Simulation summary

According to PET-OMat-S (machine-learned potential), Mg₂NiAg [P4/mmm] (remark: without LO-TO splitting) has an ω_max(Γ) of 277 cm⁻¹.